First-principles data

With LAK with a full core hole on r2SCAN geometries, we obtain for an O atom (neighbours Ga at 1.92 Å (which has 5 O), Zn at 1.98 Å (5 O), Zn at 2.02 Å (4 O), In at 2.24 Å (6 O)) in amorphous InGaZnO4 (defect-free, quenched sample 7, rearranged to a lower form, 1 eV broadening, energy scale calibrated to ZnO's measured peak) (remark: not checked against measurements; a learned potential made the glass) a peak cross-section of the O K-edge absorption (1st of 3 peaks) of 1.25 Mb, a peak cross-section of the O K-edge absorption (2nd of 3 peaks) of 0.53 Mb and a peak cross-section of the O K-edge absorption (3rd of 3 peaks) of 0.72 Mb.
Calculations on an O atom (neighbours Ga at 1.94 Å (which has 5 O), Zn at 1.99 Å (5 O), In at 2.07 Å (6 O), In at 2.20 Å (5 O)) in amorphous indium gallium zinc oxide with an atomic ratio of In:Ga:Zn = 5:1:6 (quenched structure 3 without defects, reorganized into a lower-energy form, spectrum broadened by 1 eV, energy scale aligned using the measured ZnO peak) with r2SCAN with half a core hole (remark: not checked against measurements; a learned potential made the glass) yield a peak cross-section of the O K-edge absorption (1st of 2 peaks) of 0.88 Mb and a peak cross-section of the O K-edge absorption (2nd of 2 peaks) of 0.97 Mb.
With LAK with a full core hole on r2SCAN geometries, we obtain for an O atom (of a hydroxyl; neighbours Ga at 1.92 Å (which has 4 O), Zn at 2.09 Å (4 O), Zn at 2.14 Å (4 O); H at 1.004 Å; 1.0 Å from the defect) at interstitial H (charge +1; as a hydroxyl; nearest metals Ga at 2.5 Å, Zn at 2.5 Å, Zn at 2.5 Å, Zn at 2.6 Å and Zn at 2.9 Å) in amorphous indium gallium zinc oxide with an atomic ratio of In:Ga:Zn = 1:1:4 (broadening width 1 eV, energies corrected to reproduce the experimental peak in ZnO) (remark: not checked against measurements; a learned potential made the glass) a peak cross-section of the O K-edge absorption (1st of 2 peaks) of 1.44 Mb and a peak cross-section of the O K-edge absorption (2nd of 2 peaks) of 1.35 Mb.
With r2SCAN with a full core hole, we obtain for an O atom (neighbours Zn at 1.94 Å (which has 4 O), In at 2.13 Å (5 O), In at 2.27 Å (4 O), In at 2.38 Å (5 O); 3.78 Å from the defect) at an O vacancy (charge 0; the missing O was bonded to 2 In and 1 Ga; nearest metals In at 2.0 Å, In at 2.4 Å, Ga at 2.6 Å, Zn at 3.1 Å and In at 3.8 Å) in amorphous indium gallium zinc oxide with an atomic ratio of In:Ga:Zn = 1:1:2 (broadening width 1 eV, energies corrected to reproduce the experimental peak in ZnO) (remark: not checked against measurements; a learned potential made the glass) a peak cross-section of the O K-edge absorption (1st of 4 peaks) of 0.93 Mb, a peak cross-section of the O K-edge absorption (2nd of 4 peaks) of 0.68 Mb, a peak cross-section of the O K-edge absorption (3rd of 4 peaks) of 0.87 Mb and a peak cross-section of the O K-edge absorption (4th of 4 peaks) of 0.35 Mb.